CrFePd₅Pt in No. 38 by MS-PBEl → magnetic moment per atom 0.96 μB/atom
SnSiGe2 in P-3m1, (10-10) surface, 10.7 Å film, hydrogen-capped by r²SCAN → distance between the slab's top and bottom atomic planes, not counting H 9.681 Å, shortest distance between non-H atoms 2.332 Å
Ba₂Se₃S in No. 1, neutral missing selenium atom (v_Se) (site 3 of 3), pure-element reservoirs, 36-atom supercell by r2SCAN+SOC (remark: doubtful: it includes the strain energy of another functional's geometry) → formation enthalpy 0.92 eV
Ca₂Pd₂TeSeO₁₂ in No. 5 by GGA-PBEsol → incompressibility 112 GPa